DFT results

formula & space group & case & method & remark & result \\
\hline
4H-silicon carbide & - & Mg–P defect pair ($\mathrm{Mg_{Si}}$–$\mathrm{P_{C}}$), 4H polytype, charge +2, spin 3/2, on the quasi-cubic site of C and the quasi-cubic site of Si, about C3v symmetry, nucleus: C with 4 Si at 1.93 to 1.97 Å and 1 Mg at 2.36 Å, 3.15 Å from the atom with the most spin & r²SCAN on HSE06 geometries & in a test radical the isotropic part was over 25% off the all-electron value & A$_{iso}$(¹³C) 10.4 MHz; axial component b of the carbon-13 hyperfine tensor (A∥ = a + 2b) -0.76 MHz \\
H interstitial near the Al$_{2}$O$_{3}$/In$_{0.5}$Ga$_{0.5}$As(110) interface & - & 8.0 Å into the In0.5Ga0.5As from interface 2, the lower (110) face of In0.5Ga0.5As against Al2O3, bonded to 1 As at charge +1, bonded to 1 Ga at charge -1, Fermi level at the VBM of In0.5Ga0.5As, against H2 molecules & DFT (r2SCAN) & one site in one model; its depth differs with its charge; not checked against measurements & E$_{form}$(q = +1) 0.83 eV; E$_{form}$(q = -1) 1.72 eV \\
a-InGaZnO (In:Ga:Zn = 3:1:1) & - & Ga atom (bonded to 4 O; 2.85 Å from the defect) at an O vacancy holding one H (charge -1; as H on metal; the missing O was bonded to 3 In and 1 Zn; nearest metals In at 2.0 Å, Zn at 2.2 Å, In at 2.3 Å, In at 2.3 Å and Ga at 3.0 Å) & DFT (r2SCAN) & not checked against measurements; a learned potential made the glass; it may ionize in a larger cell; metals trap two of the electrons, and in HSE06 such forms are almost never as stable as charge +1; includes a lasting rearrangement of the glass; without the cell's charged background, about 0.2 eV higher per unit of positive charge; with the core hole its sign may differ & initial-state ΔBE(Ga 1s) vs. the Ga mean in the defect-free film -0.32 eV; change in the atom's initial-state Ga 1s binding energy on introducing the defect -0.02 eV \\
amorphous indium gallium oxide with an atomic In:Ga ratio of 1:5 & - & O atom (bonded to 3 Ga; 2.43 Å from the defect) at an O vacancy holding one H (charge -1; as H on metal; the missing O was bonded to 3 Ga; nearest metals Ga at 1.8 Å, Ga at 1.8 Å, Ga at 2.6 Å, Ga at 3.4 Å and Ga at 3.5 Å) & DFT (r2SCAN) & not checked against measurements; a learned potential made the glass; metals trap two of the electrons, and in HSE06 such forms are almost never as stable as charge +1; includes a lasting rearrangement of the glass; without the cell's charged background, about 0.2 eV higher per unit of positive charge; with the core hole its sign may differ & initial-state ΔBE(O 1s) vs. the O mean in the defect-free film 0.21 eV; change in the atom's initial-state O 1s binding energy on introducing the defect 0.38 eV \\
hexagonal vanadium disilicide & #180 & S diffusing interstitially, via a kick-out step in which S replaces a lattice Si atom & DFT (r2SCAN) & not checked against measurements; an unconverged hop may be higher; reaching this path from the most stable site may cost more; by separate channels that join only at a higher energy & E$_{m}$ in the (001) plane (w/o ZPE) 0.66 eV; ZPE-corrected diffusion barrier in the (001) plane 0.65 eV \\
alpha-germanium monoselenide & #62 & Sr on the Ge site ($\mathrm{Sr_{Ge}}$) & r²SCAN+rVV10 with HSE06 band edges & - & only stable charge state q 0.00 e \\
bilayer of WSiGeN4 (N-Ge-N-W-N-Si-N from the bottom) on WSiGeN4 (N-Si-N-W-N-Ge-N from the bottom) in AbBcBbA BcCaCcB stacking & - & sites labeled bottom to top, uppercase for anions and lowercase for cations & rev-vdW-DF2 & not checked against measurements & computed band-gap energy 1.50 eV \\
Al4Sb3As & P-43m & Sn on Sb's site, an ordered alloy & r²SCAN+rVV10 & the spin is unsure & unpaired-spin count for q = 0 1; unpaired-spin count for q = -1 0.0; μ_Sn in the PAW sphere at defect charge state q = 0 0.20 Bohr magnetons \\
(100)-oriented Si$_{0.5}$Ge$_{0.5}$ in the 2×1 dimer reconstruction with one chemisorbed H at every dimer atom & - & reacted NH (turned into NH2 (with H from the slab, on Si)), adsorbate coverage of 0.82 per nm² & r²SCAN on r²SCAN+rVV10 geometries & one random arrangement of the alloy; other products may be lower & adsorption-induced vacuum level shift ΔE$_{vac}$ (relative to the surface without adsorbate) -0.30 eV \\
reactant complex of the gas-phase protolysis Pt(CH3)(cod)(OH) + H2O → Pt(cod)(OH)2 + CH4 & - & singlet; cod: 1,5-cyclooctadiene & ωB97X-D3(BJ) & - & hydrogen–carbon distance for the bond that the reaction forms 4.47 Å; Mayer bond order of the H–C bond formed in the reaction 0.00 \\
clean a-Al$_{2}$O$_{3}$ slab & - & Ru atom (bonded to 10 C, and to Al of the surface) of intact adsorbed RuCp2, adsorbate coverage of 0.90 per nm² & PBEsol ΔSCF on r²SCAN+rVV10 geometries & not checked against measurements; one small patch, and a learned potential made the glass; a bond of the surface opens; less sure for a transition metal in a compound & core-level Ru 3d5/2 binding-energy shift (relative to Ru bonded to 10 C in gaseous RuCp2) 2.10 eV \\
C diffusion in the Σ9 symmetric tilt grain boundary of fcc Au with (221) boundary plane and [1$\bar{1}$0] tilt axis & - & - & DFT-PBEsol & the same calculation in r2SCAN missed its lab check & total activation energy for diffusion along [1$\bar{1}$0] 0.41 eV; total activation energy for diffusion along [11$\bar{4}$] 0.77 eV; activation energy in the easiest direction minus the bulk value -0.11 eV; effective boundary activation energy with segregation, Q$_{gb}$ + E$_{seg}$, minus the bulk activation energy (lowest-Q direction) -0.84 eV \\